| Formula | Space group | System | Method | Remark | Result |
|---|---|---|---|---|---|
| CaRuC | P4/nmm | at 3 GPa | r2SCAN+SOC | - | density of electronic states g(E) within roughly 0.2 eV on either side of the Fermi level 0.459 states/eV per atom |
| LaPt$_2$Ge$_2$ | I4/mmm | - | HSE | - | density of electronic states g(E) within roughly 0.4 eV on either side of the Fermi level 0.470 states/eV per atom |
| Pd$_2$CoSn | F$\bar{4}$3m | - | GGA-PBEsol | - | atomic volume 14.8 Å³/atom |
| YInSe$_3$ | R3m | - | rev-vdW-DF2 | - | atomic volume 28.7 Å³/atom |
| CdZn$_5$Se$_4$Te$_2$ | P31m | under biaxial strain of +0.8% in the (0001) plane | GGA-PBEsol | - | theoretical direct band gap 0.868 eV |
| Mo$_4$WAl | C2/m | under biaxial strain of -2% in the (001) plane | r²SCAN | - | density of electronic states g(E) within roughly 0.2 eV on either side of the Fermi level 0.508 states/eV per atom; avg. in-plane stress (+ = tension) -9.532 GPa |
| Co4Ga3Pb | R-3m | - | HSE | - | theoretical energy band gap 0.00 eV |
| W$_6$PtRh | P4/mmm | - | MACE-MPA-0 (machine-learned potential) | without LO-TO splitting | highest-frequency Γ mode without LO–TO splitting 119 cm^-1 |